Crystal, Space group, Case, Functional, Surface energy [J/m²]
monoclinic TiGeSi (0 0 1) surface, C2/c, "TiGeSi-terminated, with TiGeSi beneath", DFT-r2SCAN, 1.79
monoclinic SrCeI4 (1 1 -1) surface, C2/c, "terminated by half a layer of I, with I beneath", DFT-r2SCAN, 0.21
monoclinic Sc2HfP3 (1 0 -1) surface, C2/m, "Sc2HfP3-terminated, with Sc2HfP3 beneath", DFT-r2SCAN, 0.84
lacunar spinel AlV4S8 (1 0 0) surface, F-43m, "terminated by 4 S, with 2 V beneath", DFT-r2SCAN, 0.37
orthorhombic trirubidium phosphate (Rb3PO4), Pnma, "(1 0 0) surface plane, O-terminated, with 2 Rb beneath", DFT-r2SCAN, 0.45
tetragonal potassium pentafluoroaluminate (K2AlF5), P4/mmm, "(1 0 0) surface plane, terminated by half a layer of K, with 2 F beneath", DFT-r2SCAN, 0.30
triclinic BiCuW2O8 (0 1 0) surface, P-1, "terminated by half a layer of BiCu, with O beneath", DFT-r2SCAN, 0.53
rhombohedral Y6TeO12 (11-20) surface, R-3, "Y-terminated, with O beneath", DFT-r2SCAN, 1.40
tetragonal Ca4P2O (1 0 3) surface, I4/mmm, "terminated by half a layer of Ca, with P beneath", DFT-r2SCAN, 0.94
triclinic disodium dichromate (Na2Cr2O7), P-1, "(1 0 1) surface plane, O-terminated, with NaO2 beneath", DFT-r2SCAN, 0.19
LaPtGa2Al4, P4/mmm, "(001) surface, ending in half a plane of La over Ga", DFT-r2SCAN, 1.32
tetragonal Mg2ZnN2 (2 1 1) surface, I4/mmm, "Mg-terminated, with N beneath", DFT-r2SCAN, 1.00
orthorhombic LiNO3·3H2O (1 1 0) surface, Cmcm, "terminated by half a layer of Li, with 2 O beneath", r2SCAN+rVV10, 0.28
monoclinic Zn2HfO4 (2 0 1) surface, C2/m, "terminated by half a layer of O, with half a layer of Hf, half a layer of O and Zn beneath", DFT-r2SCAN, 1.19
tetragonal Zn2VO(PO4)2 (1 0 0) surface, I4cm, "terminated by half a layer of VO, with O beneath", r2SCAN+U, 0.64
monoclinic Sr2FeUO6 (1 0 -1) surface, P21/c, "O-terminated, with O beneath", r2SCAN+U, 0.93
orthorhombic LaAuAl (1 0 0) surface, Pnma, "La-terminated, with Al beneath", DFT-r2SCAN, 1.13
orthorhombic Ge3O4 (1 0 0) surface, Pbam, "GeO-terminated, with O beneath", DFT-r2SCAN, 0.43
orthorhombic Sc2TeS2 (0 1 0) surface, Immm, "Sc2TeS2-terminated, with Sc2TeS2 beneath", r2SCAN+rVV10, 0.55
AlB2-type yttrium diboride (0001) surface, -, "terminated by half a layer of Y, with 2 B beneath", DFT-r2SCAN, 2.81
NiPt, C2/m, "(20-1) surface, ending in Ni over Pt", DFT-r2SCAN, 1.87
orthorhombic Dy2Ni2Al (1 0 1) surface, Immm, "terminated by half a layer of Ni, with Dy beneath", DFT-r2SCAN, 1.60
tetragonal zinc silicate (Zn2SiO4), I-42d, "(0 0 1) surface plane, terminated by 2 O, with half a layer of Zn and Si beneath", DFT-r2SCAN, 1.37
monoclinic potassium molybdate(VI) (K2MoO4), C2/m, "(0 0 1) surface plane, terminated by 2 O, with KMo beneath", DFT-r2SCAN, 0.35